{"formula": "α-quartz SiO2", "sg": "P3221", "case": "As on Si's site next to F on O's site, in its lowest form at each charge", "xc": "HSE06", "remark": "the pair may not be bound; not checked against measurements", "P_min (q = +2, EF at VBM), lowest principal value of the elastic dipole tensor Pij (P > 0 for expansion) [eV]": -10.3, "middle eigenvalue of the elastic dipole tensor, charge state +2, EF at the valence band maximum (positive for lattice expansion) [eV]": -2.6, "highest elastic dipole principal value for the defect with charge +2, Fermi level at the top of the valence band (expansion positive) [eV]": 0.3}
{"formula": "Ni/Si-terminated NiSi(111) with adsorbed SiO", "xc": "detailed balance with unit sticking on r²SCAN+rVV10//rev-vdW-DF2", "remark": "the same calculation in rev-vdW-DF2 missed its lab check on binding energies", "base-10 logarithm of the desorption rate constant in s⁻¹ at 200 °C": -23.0, "base-10 logarithm of the desorption rate constant in s⁻¹ at 300 °C": -16.0, "base-10 logarithm of the desorption rate constant in s⁻¹ at 400 °C": -11.1}
{"formula": "reaction Ta(N(CH3)2)(NH2)* → Ta(N(CH3)2)(NH)* + H* on N-terminated ε-TaN(10-11)", "xc": "r²SCAN+rVV10//rev-vdW-DF2", "remark": "this method puts whole depositions too far uphill", "reaction energy with each species adsorbed separately [eV]": -1.08}
{"formula": "MFM capacitor at 0 V (ferroelectric: tetragonal P4mm PbTiO₃ (001), both electrodes: Pt (001))", "case": "21 cation planes thick, ending in TiO2, fcc Pt strained to fit the film, abrupt single-domain model, planes counted from the interface that the polarization points away from", "xc": "r²SCAN+rVV10", "remark": "not checked against measurements", "Bader charge averaged over the cations in cation plane 19 [e]": 2.29, "Bader charge averaged over the cations in cation plane 20 [e]": 1.43, "Bader charge averaged over the cations in cation plane 21 [e]": 2.12}